Computed values

tetragonal barium titanium tantalum oxide Ba$_{2}$TiTaO$_{6}$ in P4/mmm (+1% equibiaxial strain in (001)) was studied in GGA-PBE, where its ε$_{⊥}$ (normal to the (001) plane) equals -0.662 %.

Within GGA-PBEsol, tetragonal ordered W$_{0.75}$Mo$_{0.25}$O$_{3}$ in I4mm (-1% equibiaxial strain in (001)) is found to have an ε$_{⊥}$ (normal to the (001) plane) of 0.972 %.

Sr2NbTiO6 in P4/mmm (-0.5% biaxial strain in the (001) plane) was studied in GGA-PBEsol, where its ε$_{⊥}$ (normal to the (001) plane) equals 0.267 %.

chalcopyrite GaCuSe$_{2}$ (+0.5% equibiaxial strain in (001)) was studied in GGA-PBE, where its ε$_{⊥}$ (normal to the (001) plane) equals -0.562 %.